1. Nb3V2N5 (space group Amm2, orthorhombic): GGA-PBEsol density of states N(E) averaged over approximately E_F ± 0.2 eV 0.148 states/eV per atom
2. LaInGa (space group P-6m2, hexagonal), biaxially strained by -1.5% in the (10-10) plane: GGA-PBEsol density of states N(E) averaged over approximately E_F ± 0.2 eV 0.576 states/eV per atom, average electron speed at the Fermi level 4.883 10⁵ m/s, ΔE vs. the undeformed cell 5.187 meV per atom, average in-plane stress (σ_xx + σ_yy)/2 (tensile > 0) -2.024 GPa